low-density amorphous structure of InGaZnO$_{4}$ at 5.24 grams per cubic centimetre, O atom (neighbours Zn at 1.92 Å (which has 4 O), Zn at 1.99 Å (4 O), In at 2.03 Å (4 O), Zn at 2.32 Å (4 O); 3.57 Å from the defect) at an O vacancy holding one H (charge 0; as H on metal; the missing O was bonded to 2 In and 2 Zn; nearest metals In at 1.8 Å, In at 2.2 Å, Zn at 2.3 Å, Zn at 2.5 Å and Ga at 4.0 Å) by DFT-r2SCAN (remark: a learned potential made the glass; this form is never the stable one in HSE06) => integrated s spin density within the atom's PAW sphere 0.005 electrons, p-orbital spin population in the atom's PAW sphere 0.050 electrons